First-principles data

We ran MS-PBEl on the Cu_Fe defect in W₂FeB₂ (space group No. 127) (site fraction 1/6) (remark: doubtful: it includes the strain energy of another functional's geometry) and found that its substitution energy is 1.24 eV.